DFT results

| Crystal | Case | Functional | Effective coordination number of Ce | Mean bond length of Ce [Å] | Effective coordination number of Zr | Mean bond length of Zr [Å] | Effective coordination number of O | Mean bond length of O [Å] |
|---|---|---|---|---|---|---|---|---|
| tetragonal (P42/nmc) ZrO2 with Ce on 6.25% of the cation sites | clamped to the polar phase's (111) plane at +1% biaxial strain, in its own lowest orientation, one quasi-random Zr30Ce2O64 cell | r2SCAN+rVV10 | 7.5 | 2.296 | 6.5 | 2.155 | 3.3 | 2.163 |